When FeCoPtNi (P4mm) is calculated with EAM (force field), the single-crystal elastic constant C44 is 103.1 GPa, the Poisson's ratio ν_H in the Hill approximation is 0.377, the longitudinal sound speed in the polycrystalline material is 4.284 km s⁻¹, the S-wave velocity of the polycrystalline material is 1.907 km s⁻¹ and the Θ_D (elastic) is 281.0 K.
We ran MACE-MPA-0 (machine-learned potential) on Ge₄TeSe₃ (R3m) and found that its single-crystal elastic constant C44 is 17.50 GPa, its frequency of the highest optical mode at Γ in the computed cell is 156.1 cm^-1, its mixing energy relative to GeTe and GeSe in the R3m structure is 12.46 meV atom⁻¹, its Poisson's ratio ν_H in the Hill approximation is 0.311, its longitudinal sound speed in the polycrystalline material is 3.155 km s⁻¹ and its S-wave velocity of the polycrystalline material is 1.654 km s⁻¹.
We ran PBEsol+D3 on tetragonal SiS2 (I-42d) (remark: doubtful: it relaxed to a cell whose proportions differ from the given one's by over 8%) and found that its single-crystal elastic constant C44 is 46.63 GPa, its Poisson's ratio ν_H in the Hill approximation is 0.216, its longitudinal sound speed in the polycrystalline material is 5.203 km s⁻¹, its S-wave velocity of the polycrystalline material is 3.130 km s⁻¹ and its Θ_D (elastic) is 376.0 K.
We ran PET-OMAD-S (machine-learned potential) on InGa2P2As (P3m1) and found that its single-crystal elastic constant C44 is 29.86 GPa, its Poisson's ratio ν_H in the Hill approximation is 0.282 and its theoretical Vickers hardness (H_v, empirical model) is 5.247 GPa.
When Fe2Pt3Ni3 (P4mm) is calculated with MACE-MPA-0 (machine-learned potential), the single-crystal elastic constant C44 is 124.2 GPa.
We ran PET-OMAD-S (machine-learned potential) on In₆PSb₅ (P3̄m1) and found that its single-crystal elastic constant C44 is 31.56 GPa, its Poisson's ratio ν_H in the Hill approximation is 0.360, its longitudinal sound speed in the polycrystalline material is 3.317 km s⁻¹, its S-wave velocity of the polycrystalline material is 1.550 km s⁻¹ and its Θ_D (elastic) is 175.0 K.
We ran MACE-MPA-0 (machine-learned potential) on Ga₅PAs₄ (R3m) and found that its single-crystal elastic constant C44 is 32.21 GPa, its Poisson's ratio ν_H in the Hill approximation is 0.275, its theoretical Vickers hardness (H_v, empirical model) is 5.504 GPa, its longitudinal sound speed in the polycrystalline material is 4.900 km s⁻¹, its S-wave velocity of the polycrystalline material is 2.729 km s⁻¹ and its Θ_D (elastic) is 317.9 K.
We ran PET-OMat-S (machine-learned potential) on Ba₂MnFeO₆ (P4/mmm) and found that its single-crystal elastic constant C44 is 88.49 GPa.
When Zn₂SO (P4/mmm) is calculated with MACE-MPA-0 (machine-learned potential), the single-crystal elastic constant C44 is 45.82 GPa, the Poisson's ratio ν_H in the Hill approximation is 0.279, the longitudinal sound speed in the polycrystalline material is 5.371 km s⁻¹, the S-wave velocity of the polycrystalline material is 2.972 km s⁻¹ and the Θ_D (elastic) is 417.3 K.
When CsRbSnF₆ (P3m1) is calculated with PET-MAD-S 1.6+D3(BJ) (machine-learned potential), the single-crystal elastic constant C44 is 16.53 GPa, the Poisson's ratio ν_H in the Hill approximation is 0.278, the longitudinal sound speed in the polycrystalline material is 3.244 km s⁻¹, the S-wave velocity of the polycrystalline material is 1.799 km s⁻¹ and the Θ_D (elastic) is 228.9 K.
We ran Stillinger-Weber (force field) on Cd4HgSSe4 (R3m) and found that its single-crystal elastic constant C44 is 27.17 GPa, its Poisson's ratio ν_H in the Hill approximation is 0.269, its longitudinal sound speed in the polycrystalline material is 3.937 km s⁻¹, its S-wave velocity of the polycrystalline material is 2.214 km s⁻¹ and its Θ_D (elastic) is 243.9 K.
When Si3Ge2Sn (P3m1) is calculated with PET-OMAD-S (machine-learned potential), the single-crystal elastic constant C44 is 28.47 GPa, the Poisson's ratio ν_H in the Hill approximation is 0.287, the theoretical Vickers hardness (H_v, empirical model) is 5.123 GPa, the longitudinal sound speed in the polycrystalline material is 5.208 km s⁻¹, the S-wave velocity of the polycrystalline material is 2.848 km s⁻¹ and the Θ_D (elastic) is 332.3 K.
We ran PET-MAD-S 1.6 (machine-learned potential) on BaSrHf₂Pt₄Bi₄ (R3m) and found that its single-crystal elastic constant C44 is 26.60 GPa and its frequency of the highest optical mode at Γ in the computed cell is 168.5 cm^-1.
We ran PET-OMat-S (machine-learned potential) on In₂GaAsSb₂ (P3m1) and found that its single-crystal elastic constant C44 is 19.42 GPa, its Poisson's ratio ν_H in the Hill approximation is 0.278, its theoretical Vickers hardness (H_v, empirical model) is 3.238 GPa, its longitudinal sound speed in the polycrystalline material is 3.615 km s⁻¹, its S-wave velocity of the polycrystalline material is 2.006 km s⁻¹ and its Θ_D (elastic) is 209.3 K.
When YScAlN₃ (P3m1) is calculated with PET-OMat-S (machine-learned potential), the single-crystal elastic constant C44 is 109.3 GPa.
We ran PET-OMAD-S (machine-learned potential) on Sn₂GeSeTe₂ (P3m1) and found that its single-crystal elastic constant C44 is 30.47 GPa, its Poisson's ratio ν_H in the Hill approximation is 0.267, its longitudinal sound speed in the polycrystalline material is 3.203 km s⁻¹, its S-wave velocity of the polycrystalline material is 1.806 km s⁻¹ and its Θ_D (elastic) is 197.6 K.
When Cs₂TiCl₃Br₃ (R3m) is calculated with PET-OMat-S (machine-learned potential), the single-crystal elastic constant C44 is 3.82 GPa.
When Ge3Sn3P6N2 (P-6) is calculated with PET-MAD-S 1.6 (machine-learned potential), the single-crystal elastic constant C44 is 21.11 GPa and the frequency of the highest optical mode at Γ in the computed cell is 687.3 cm^-1.
We ran SevenNet-0 (machine-learned potential) on TiNbN2 (P-6m2) and found that its single-crystal elastic constant C44 is 112.0 GPa, its Poisson's ratio ν_H in the Hill approximation is 0.307, its longitudinal sound speed in the polycrystalline material is 8.727 km s⁻¹, its S-wave velocity of the polycrystalline material is 4.605 km s⁻¹ and its Θ_D (elastic) is 700.2 K.
We ran PET-OMAD-S (machine-learned potential) on CdGeN2 (P3m1) and found that its single-crystal elastic constant C44 is 41.79 GPa.
When Ga₃AlO₆ (R3) is calculated with PBEsol, the single-crystal elastic constant C44 is 92.12 GPa, the Poisson's ratio ν_H in the Hill approximation is 0.295, the longitudinal sound speed in the polycrystalline material is 7.920 km s⁻¹, the S-wave velocity of the polycrystalline material is 4.273 km s⁻¹ and the Θ_D (elastic) is 672.5 K.
When Ta₂NbCo₉ (P3̄m1) is calculated with PET-OMat-S (machine-learned potential), the single-crystal elastic constant C44 is 101.6 GPa, the Poisson's ratio ν_H in the Hill approximation is 0.272, the longitudinal sound speed in the polycrystalline material is 5.738 km s⁻¹, the S-wave velocity of the polycrystalline material is 3.210 km s⁻¹ and the Θ_D (elastic) is 464.2 K.
We ran MACE-MPA-0 (machine-learned potential) on ScInN₂ (P4/mmm) and found that its single-crystal elastic constant C44 is 119.7 GPa.
We ran PET-OMat-S (machine-learned potential) on Ge₃Si₃N₈ (P31c) and found that its single-crystal elastic constant C44 is 107.5 GPa.
When Ga₄P₂AsSb (R3m) is calculated with MACE-MPA-0 (machine-learned potential), the single-crystal elastic constant C44 is 30.96 GPa.
We ran PET-MAD-S 1.6 (machine-learned potential) on BaRh2AsP (I4mm) and found that its single-crystal elastic constant C44 is 27.14 GPa, its Poisson's ratio ν_H in the Hill approximation is 0.276, its longitudinal sound speed in the polycrystalline material is 4.215 km s⁻¹, its S-wave velocity of the polycrystalline material is 2.344 km s⁻¹ and its Θ_D (elastic) is 283.0 K.
When ilmenite NiTiO3 (R-3) is calculated with PBE, the single-crystal elastic constant C44 is 78.82 GPa, the maximum local spin moment is 1.518 μB, the Poisson's ratio ν_H in the Hill approximation is 0.309, the longitudinal sound speed in the polycrystalline material is 7.545 km s⁻¹, the S-wave velocity of the polycrystalline material is 3.969 km s⁻¹ and the Θ_D (elastic) is 608.8 K. Experiment gives it an ordered moment of 2.2 μB (trigonal, for Ni, 4.2 K).
We ran rigid-ion Morse (force field) on ScAlO₃ (R3c) and found that its single-crystal elastic constant C44 is 95.59 GPa, its Poisson's ratio ν_H in the Hill approximation is 0.285, its longitudinal sound speed in the polycrystalline material is 9.433 km s⁻¹, its S-wave velocity of the polycrystalline material is 5.173 km s⁻¹ and its Θ_D (elastic) is 795.9 K. Experimentally, ScAlO3 (Pnma) has a longitudinal speed of sound of 9.25 km/s (polycrystal, bulk density 4.15 g/cm3). Experimentally, ScAlO3 (perovskite, Pnma) has a transverse speed of sound of 5.72 km/s (isotropic aggregate value).
We ran PBE on KSn₂AsBr₂ (P6̄m2) and found that its single-crystal elastic constant C44 is 15.30 GPa, its Poisson's ratio ν_H in the Hill approximation is 0.304, its longitudinal sound speed in the polycrystalline material is 3.165 km s⁻¹, its S-wave velocity of the polycrystalline material is 1.678 km s⁻¹ and its Θ_D (elastic) is 175.0 K.
We ran PBE on SnSi₂Ge₃ (P3m1) and found that its single-crystal elastic constant C44 is 38.73 GPa.
We ran r2SCAN+D3(BJ) on AsI₃ (R3̄) and found that its single-crystal elastic constant C44 is 6.93 GPa and its Poisson's ratio ν_H in the Hill approximation is 0.084.
We ran PET-OMat-S (machine-learned potential) on In₃Al₂As₄Sb (R3m) and found that its single-crystal elastic constant C44 is 24.26 GPa.